Calculated properties

Ge9Si (R3m) by GFN1-xTB (tight binding) => average volume per atom 24.1 Å³ per atom
tetragonal BaNi2As2 (I4/mmm), +1.2% uniaxial strain along [110] by DFT (PBEsol) => average volume per atom 19.3 Å³ per atom
PbSc2Te4 (R-3m) by r2SCAN+rVV10 => average volume per atom 31.3 Å³ per atom
Pb6S3Se2Te (P4/mmm) by PET-MAD-S 1.6 (machine-learned potential) => average volume per atom 29.2 Å³ per atom
SnSi3C4 (P-43m), -1.2% uniaxial strain along [111] by GFN1-xTB (tight binding) => average volume per atom 11.6 Å³ per atom
Mg2GeSnN4 (Pc), +2% biaxial strain in the (001) plane by PBE+D3(BJ) => average volume per atom 13.3 Å³ per atom
Ta4Cr2N3 (C2/m) by MACE-MPA-0 (machine-learned potential) => average volume per atom 12.2 Å³ per atom
Nb2TiVSi4 (Pmm2) by DFT (PBEsol) => average volume per atom 14.7 Å³ per atom